Computed values

MoPt2-type CrNi2 was studied in r2SCAN, where its V/N equals 11 Å³/atom.

Within r2SCAN, AlSi2 (I41/amd) is found to have a V/N of 22 Å³/atom.